[r2SCAN meta-GGA] In2Sr4N (I41/amd, #141), single In ↔ Sr site swap, charge: 0: energy required to interchange two atoms on nearby lattice sites = 2.50 eV
[r2SCAN meta-GGA] dichromium carbide (Pnnm, #58), single C ↔ Cr site swap, charge: 0 (remark: ends as another defect, in which an exchanged atom lies far from the site that it was given): energy required to interchange two atoms on nearby lattice sites = 6.10 eV
[r2SCAN meta-GGA] indium oxyfluoride (Fddd, #70), single F ↔ O site swap, charge: 0: energy required to interchange two atoms on nearby lattice sites = 0.77 eV
[r2SCAN meta-GGA] Al4GeO8 (C2/m, #12), single Al ↔ Ge site swap, charge: 0: energy required to interchange two atoms on nearby lattice sites = 0.44 eV
[r2SCAN meta-GGA] Ru4Si3 (Pnma), Ru and Si on each other's sites, charge: 0: energy required to interchange two atoms on nearby lattice sites = 1.76 eV
[r2SCAN meta-GGA] Ca6SnO8 (Fm-3m), Ca and Sn on each other's sites, charge: 0: energy required to interchange two atoms on nearby lattice sites = 2.17 eV
[r2SCAN meta-GGA] FeB-type hafnium monosilicide (Pnma, #62), single Hf ↔ Si site swap, charge: 0: energy required to interchange two atoms on nearby lattice sites = 5.69 eV
[r2SCAN meta-GGA] InPt5P (P4/mmm, #123), single In ↔ Pt site swap, charge: 0: energy required to interchange two atoms on nearby lattice sites = 2.79 eV